Relaxed structures from a DFT study of the etch step (*O)2SiF2 + HF(g) → (*O)SiF3 + *OH (HF breaking the Si-O back bond; once the site has reacted with 1 HF) on α-quartz SiO2(10-10) with 7.6 vicinal silanols per nm²

They can include metastable forms, forms that only their symmetry keeps from distorting, and reference structures, such as a clean host or a free molecule. Many lattices were held, and may come from another functional. Learned potentials proposed many of the starting structures, and made any amorphous part.

A slab (3 F, 21 H, 69 O and 30 Si atoms), relaxed in r2SCAN+rVV10 with the first 50 atoms held:
123
Lattice="11.1211 0 0 0.9374 11.7659 0 0 0 25" pbc="T T F"
O 2.27 1.44 6
O 9.13 3.794 6
O 4.869 6.147 6
O 11.729 8.5 6
O 7.468 10.853 6
H 9.507 0.821 6.15
H 1.326 1.627 6.058
H 5.245 3.174 6.15
H 8.186 3.98 6.058
H 0.985 5.527 6.15
H 3.925 6.333 6.058
H 7.845 7.88 6.15
H 10.785 8.686 6.058
H 3.584 10.234 6.15
H 6.524 11.04 6.058
O 10.154 1.363 6.607
O 5.893 3.716 6.607
O 1.633 6.069 6.607
O 8.493 8.422 6.607
O 4.232 10.776 6.607
Si 2.844 0.477 7.166
Si 9.704 2.83 7.166
Si 5.443 5.183 7.166
Si 1.182 7.536 7.166
Si 8.042 9.889 7.166
O 4.239 1.069 7.729
O 11.099 3.422 7.729
O 6.838 5.776 7.729
O 2.577 8.129 7.729
O 9.437 10.482 7.729
O 1.736 0.404 8.335
O 8.596 2.757 8.335
O 4.335 5.111 8.335
O 11.195 7.464 8.335
O 6.935 9.817 8.335
O 6.589 1.14 8.897
O 2.328 3.493 8.897
O 9.188 5.846 8.897
O 4.928 8.199 8.897
O 11.788 10.553 8.897
Si 5.005 1.33 9.123
Si 0.744 3.684 9.123
Si 7.604 6.037 9.123
Si 3.343 8.39 9.123
Si 10.203 10.743 9.123
Si 8.002 1.723 9.425
Si 3.741 4.076 9.425
Si 10.601 6.429 9.425
Si 6.34 8.782 9.425
Si 2.079 11.135 9.425
O 9.009 0.483 9.648
O 4.745 2.835 9.655
O 0.48 5.186 9.656
O 7.346 7.544 9.654
O 3.084 9.896 9.662
O 4.447 0.261 10.186
O 0.209 2.616 10.217
O 7.054 4.986 10.213
O 2.77 7.345 10.213
O 9.666 9.697 10.23
O 0.999 0.142 10.842
O 7.806 2.505 10.82
O 3.538 4.865 10.812
O 10.394 7.214 10.818
O 6.103 9.556 10.82
Si 0.69 1.644 11.416
Si 7.498 3.986 11.396
Si 3.171 6.326 11.397
Si 10.069 8.68 11.413
Si 5.749 11.027 11.399
O 2.07 2.205 12.04
H 3.615 11.097 11.965
O 8.841 4.553 12.101
O 4.488 6.908 12.14
O 11.388 9.214 12.187
O 7.056 11.551 12.174
O 6.268 3.902 12.43
O 1.913 6.193 12.395
O 8.805 8.569 12.419
O 4.474 10.999 12.401
O 10.63 1.542 12.501
O 9.539 11.701 13.043
O 4.36 2.329 13.35
O 6.849 6.988 13.315
Si 7.056 0.188 13.413
O 11.136 4.644 13.411
Si 2.761 2.532 13.481
Si 9.55 4.88 13.519
Si 5.264 7.167 13.523
Si 9.976 0.6 13.65
Si 8.296 7.637 13.639
O 2.476 9.222 13.649
Si 0.889 9.548 13.641
Si 5.813 2.952 13.664
Si 1.479 5.288 13.676
O 6.85 1.727 13.812
O 2.53 4.085 13.851
O 9.329 6.437 13.895
O 5.014 8.686 14.035
O 11.891 11.116 13.964
O 2.1 1.645 14.646
O 8.953 3.942 14.706
O 4.767 6.132 14.686
Si 3.704 9.34 14.68
O 7.667 11.003 14.709
H 2.365 0.729 14.782
O 11.37 8.603 14.804
H 8.134 9.511 14.852
O 9.719 1.372 15.02
H 9.464 2.315 15.001
O 5.995 3.781 15.042
H 8.014 4.011 14.961
O 1.635 6.172 15.019
H 3.868 6.213 15.047
O 8.316 8.537 14.999
H 5.532 4.645 15.077
H 1.136 7.007 15.098
H 10.445 8.679 15.081
F 4.006 10.822 15.141
H 6.863 11.102 15.234
F 3.306 8.57 15.996
H 7.012 8.767 16.188
F 6.326 9.261 16.603

A slab (3 F, 21 H, 69 O and 30 Si atoms), relaxed in r2SCAN+rVV10 with the first 50 atoms held:
123
Lattice="11.1211 0 0 0.9374 11.7659 0 0 0 25" pbc="T T F"
O 2.27 1.44 6
O 9.13 3.794 6
O 4.869 6.147 6
O 11.729 8.5 6
O 7.468 10.853 6
H 9.507 0.821 6.15
H 1.326 1.627 6.058
H 5.245 3.174 6.15
H 8.186 3.98 6.058
H 0.985 5.527 6.15
H 3.925 6.333 6.058
H 7.845 7.88 6.15
H 10.785 8.686 6.058
H 3.584 10.234 6.15
H 6.524 11.04 6.058
O 10.154 1.363 6.607
O 5.893 3.716 6.607
O 1.633 6.069 6.607
O 8.493 8.422 6.607
O 4.232 10.776 6.607
Si 2.844 0.477 7.166
Si 9.704 2.83 7.166
Si 5.443 5.183 7.166
Si 1.182 7.536 7.166
Si 8.042 9.889 7.166
O 4.239 1.069 7.729
O 11.099 3.422 7.729
O 6.838 5.776 7.729
O 2.577 8.129 7.729
O 9.437 10.482 7.729
O 1.736 0.404 8.335
O 8.596 2.757 8.335
O 4.335 5.111 8.335
O 11.195 7.464 8.335
O 6.935 9.817 8.335
O 6.589 1.14 8.897
O 2.328 3.493 8.897
O 9.188 5.846 8.897
O 4.928 8.199 8.897
O 11.788 10.553 8.897
Si 5.005 1.33 9.123
Si 0.744 3.684 9.123
Si 7.604 6.037 9.123
Si 3.343 8.39 9.123
Si 10.203 10.743 9.123
Si 8.002 1.723 9.425
Si 3.741 4.076 9.425
Si 10.601 6.429 9.425
Si 6.34 8.782 9.425
Si 2.079 11.135 9.425
O 9.006 0.483 9.645
O 4.743 2.832 9.658
O 0.479 5.186 9.652
O 7.347 7.546 9.653
O 3.087 9.897 9.664
O 4.405 0.266 10.173
O 0.212 2.617 10.224
O 7.022 4.977 10.187
O 2.754 7.342 10.203
O 9.722 9.705 10.258
O 1.013 0.149 10.844
O 7.789 2.5 10.816
O 3.53 4.866 10.813
O 10.416 7.212 10.82
O 6.121 9.566 10.818
Si 0.641 1.635 11.435
Si 7.456 3.981 11.377
Si 3.173 6.332 11.396
Si 10.115 8.674 11.437
Si 5.772 11.046 11.364
H 3.637 11.12 12.023
O 1.98 2.197 12.146
O 8.791 4.566 12.065
O 4.499 6.95 12.086
O 7.062 11.626 12.112
O 11.439 9.148 12.261
O 6.219 3.878 12.397
O 1.945 6.203 12.428
O 8.828 8.593 12.405
O 4.51 10.934 12.404
O 10.523 1.489 12.452
O 6.865 7.004 13.197
O 9.458 11.666 13.202
O 11.107 4.621 13.285
H 4.743 9.479 13.278
O 4.3 2.364 13.377
Si 5.292 7.279 13.448
Si 6.961 0.19 13.452
Si 9.532 4.888 13.463
Si 2.703 2.561 13.562
Si 8.293 7.644 13.603
Si 9.926 0.602 13.679
Si 5.766 2.978 13.668
Si 1.409 5.306 13.677
O 9.334 6.442 13.846
Si 11.865 9.526 13.781
O 6.781 1.736 13.852
O 2.453 4.108 13.942
O 5.07 8.813 13.922
O 11.859 11.124 13.958
O 2.302 9.134 14.141
O 2.11 1.648 14.748
O 8.946 3.955 14.664
O 4.822 6.281 14.653
O 7.368 10.978 14.658
H 6.418 10.942 14.829
H 2.464 0.771 14.925
H 8.019 4.055 14.945
O 11.033 8.68 14.877
H 7.918 9.405 14.944
O 9.759 1.426 15.031
H 9.48 2.363 14.994
O 5.952 3.861 15.009
H 5.518 4.742 15.009
O 1.341 6.205 15.013
O 8.302 8.499 14.982
H 10.07 8.748 15.048
H 0.731 6.962 15.054
H 4.121 6.587 15.243
F 4.018 10.732 15.405
Si 3.001 9.519 15.538
F 3.701 8.298 16.237
F 1.937 10.035 16.569

A slab (3 F, 21 H, 69 O and 30 Si atoms), relaxed in r2SCAN+rVV10 with the first 50 atoms held:
123
Lattice="11.1211 0 0 0.9374 11.7659 0 0 0 25" pbc="T T F"
O 2.27 1.44 6
O 9.13 3.794 6
O 4.869 6.147 6
O 11.729 8.5 6
O 7.468 10.853 6
H 9.507 0.821 6.15
H 1.326 1.627 6.058
H 5.245 3.174 6.15
H 8.186 3.98 6.058
H 0.985 5.527 6.15
H 3.925 6.333 6.058
H 7.845 7.88 6.15
H 10.785 8.686 6.058
H 3.584 10.234 6.15
H 6.524 11.04 6.058
O 10.154 1.363 6.607
O 5.893 3.716 6.607
O 1.633 6.069 6.607
O 8.493 8.422 6.607
O 4.232 10.776 6.607
Si 2.844 0.477 7.166
Si 9.704 2.83 7.166
Si 5.443 5.183 7.166
Si 1.182 7.536 7.166
Si 8.042 9.889 7.166
O 4.239 1.069 7.729
O 11.099 3.422 7.729
O 6.838 5.776 7.729
O 2.577 8.129 7.729
O 9.437 10.482 7.729
O 1.736 0.404 8.335
O 8.596 2.757 8.335
O 4.335 5.111 8.335
O 11.195 7.464 8.335
O 6.935 9.817 8.335
O 6.589 1.14 8.897
O 2.328 3.493 8.897
O 9.188 5.846 8.897
O 4.928 8.199 8.897
O 11.788 10.553 8.897
Si 5.005 1.33 9.123
Si 0.744 3.684 9.123
Si 7.604 6.037 9.123
Si 3.343 8.39 9.123
Si 10.203 10.743 9.123
Si 8.002 1.723 9.425
Si 3.741 4.076 9.425
Si 10.601 6.429 9.425
Si 6.34 8.782 9.425
Si 2.079 11.135 9.425
O 9.008 0.483 9.65
O 4.745 2.834 9.657
O 0.48 5.186 9.656
O 7.347 7.544 9.652
O 3.082 9.895 9.66
O 4.417 0.257 10.167
O 11.314 2.616 10.212
O 7.043 4.983 10.204
O 2.782 7.347 10.224
O 9.675 9.701 10.236
O 1 0.144 10.841
O 7.805 2.505 10.82
O 3.551 4.869 10.814
O 10.416 7.22 10.818
O 6.105 9.557 10.818
Si 0.673 1.641 11.408
Si 7.492 3.987 11.387
Si 3.183 6.326 11.409
Si 10.065 8.678 11.42
Si 5.772 11.039 11.375
O 2.04 2.232 12.034
O 8.842 4.563 12.072
H 3.679 11.164 12.105
O 7.12 11.607 12.053
O 4.489 6.911 12.172
O 11.362 9.229 12.228
O 6.269 3.909 12.429
O 1.921 6.173 12.402
O 8.776 8.545 12.384
O 10.586 1.501 12.471
O 4.566 11.01 12.455
O 9.494 11.685 13.181
O 4.335 2.362 13.343
Si 6.984 0.182 13.401
O 11.126 4.626 13.401
O 6.847 7.011 13.368
Si 2.73 2.527 13.483
Si 9.543 4.891 13.491
Si 5.259 7.162 13.563
Si 9.963 0.59 13.654
Si 5.795 2.961 13.659
Si 1.464 5.283 13.686
Si 8.307 7.657 13.655
O 2.463 9.265 13.69
Si 0.866 9.553 13.685
O 6.823 1.727 13.805
O 2.502 4.073 13.907
O 9.336 6.439 13.88
O 11.854 11.12 14.03
O 4.988 8.662 14.112
O 2.091 1.475 14.498
O 7.391 10.985 14.619
O 8.918 3.933 14.662
O 4.756 6.102 14.703
Si 3.678 9.338 14.741
O 11.347 8.606 14.84
H 9.414 2.39 14.908
H 7.981 4.027 14.922
H 6.456 11.056 14.853
O 9.793 1.478 15.004
O 5.998 3.784 15.04
O 1.588 6.178 15.022
O 8.438 8.547 15
H 8.036 9.444 14.976
H 5.531 4.646 15.084
H 3.856 6.185 15.062
H 1.085 7.012 15.097
H 10.4 8.657 15.069
F 4.084 10.763 15.257
H 1.737 1.669 15.386
F 3.245 8.528 16.026
H 10.935 1.606 16.075
F 0.584 1.759 16.633

A slab (3 F, 21 H, 69 O and 30 Si atoms), relaxed in r2SCAN+rVV10 with the first 50 atoms held:
123
Lattice="11.1211 0 0 0.9374 11.7659 0 0 0 25" pbc="T T F"
O 2.27 1.44 6
O 9.13 3.794 6
O 4.869 6.147 6
O 11.729 8.5 6
O 7.468 10.853 6
H 9.507 0.821 6.15
H 1.326 1.627 6.058
H 5.245 3.174 6.15
H 8.186 3.98 6.058
H 0.985 5.527 6.15
H 3.925 6.333 6.058
H 7.845 7.88 6.15
H 10.785 8.686 6.058
H 3.584 10.234 6.15
H 6.524 11.04 6.058
O 10.154 1.363 6.607
O 5.893 3.716 6.607
O 1.633 6.069 6.607
O 8.493 8.422 6.607
O 4.232 10.776 6.607
Si 2.844 0.477 7.166
Si 9.704 2.83 7.166
Si 5.443 5.183 7.166
Si 1.182 7.536 7.166
Si 8.042 9.889 7.166
O 4.239 1.069 7.729
O 11.099 3.422 7.729
O 6.838 5.776 7.729
O 2.577 8.129 7.729
O 9.437 10.482 7.729
O 1.736 0.404 8.335
O 8.596 2.757 8.335
O 4.335 5.111 8.335
O 11.195 7.464 8.335
O 6.935 9.817 8.335
O 6.589 1.14 8.897
O 2.328 3.493 8.897
O 9.188 5.846 8.897
O 4.928 8.199 8.897
O 11.788 10.553 8.897
Si 5.005 1.33 9.123
Si 0.744 3.684 9.123
Si 7.604 6.037 9.123
Si 3.343 8.39 9.123
Si 10.203 10.743 9.123
Si 8.002 1.723 9.425
Si 3.741 4.076 9.425
Si 10.601 6.429 9.425
Si 6.34 8.782 9.425
Si 2.079 11.135 9.425
O 9.01 0.484 9.65
O 4.743 2.833 9.659
O 0.481 5.186 9.652
O 7.347 7.544 9.651
O 3.084 9.898 9.659
O 4.427 0.259 10.172
O 0.223 2.625 10.234
O 7.047 4.987 10.214
O 2.786 7.349 10.219
O 9.662 9.698 10.229
O 0.989 0.143 10.842
O 7.798 2.502 10.818
O 3.547 4.876 10.813
O 10.393 7.207 10.816
O 6.107 9.555 10.819
Si 0.659 1.633 11.431
Si 7.467 3.976 11.398
Si 3.175 6.333 11.41
Si 10.051 8.669 11.41
Si 5.761 11.032 11.381
H 3.649 11.161 12.016
O 2.017 2.149 12.137
O 8.8 4.538 12.123
O 7.09 11.589 12.1
O 4.465 6.918 12.203
O 11.368 9.203 12.188
O 6.216 3.87 12.408
O 1.882 6.215 12.366
O 8.778 8.534 12.394
O 4.515 10.995 12.416
O 10.537 1.523 12.456
O 9.494 11.656 13.194
Si 6.989 0.172 13.427
O 4.325 2.308 13.424
O 11.129 4.633 13.381
O 6.833 7.032 13.379
Si 2.727 2.555 13.549
Si 9.542 4.866 13.521
Si 9.966 0.578 13.642
Si 1.458 5.311 13.647
Si 5.248 7.183 13.586
Si 0.864 9.538 13.642
Si 5.789 2.944 13.674
Si 8.306 7.648 13.667
O 2.45 9.196 13.67
O 6.836 1.723 13.811
O 2.548 4.139 13.804
O 9.315 6.416 13.902
O 11.92 11.125 13.902
O 4.982 8.692 14.132
O 8.986 3.897 14.712
O 4.763 6.13 14.739
Si 3.651 9.366 14.719
O 7.414 10.989 14.664
O 2.024 1.818 14.783
O 11.315 8.639 14.813
H 6.486 11.067 14.915
O 9.858 1.373 15.043
H 9.569 2.314 15.03
O 6.013 3.791 15.035
H 8.048 3.96 14.974
O 1.589 6.194 14.994
O 8.446 8.542 15.009
H 10.369 8.7 15.047
H 8.045 9.439 14.99
H 2.133 0.909 15.08
H 5.551 4.656 15.082
H 3.847 6.167 15.06
H 1.073 7.017 15.085
F 3.991 10.858 15.119
F 3.254 8.655 16.067
H 11.043 0.739 16.156
F 0.572 0.228 16.611
